Calculated properties

## CuPdZr2 (space group #123)
EAM (force field) results
remark: doubtful: it relaxed to a cell whose proportions differ from the given one's by over 8%
volume per atom: 18.0 Å³/atom